{"compound": "Re2Al in the amorphous state", "system": "prepared by melt quenching, static atoms", "method": "PBEsol + Kubo-Greenwood", "remark": "the same calculation in r2SCAN missed its lab check on glasses; not fully relaxed; a learned potential made the glass", "residual (temperature-independent) part of the resistivity [μΩ-cm]": 160}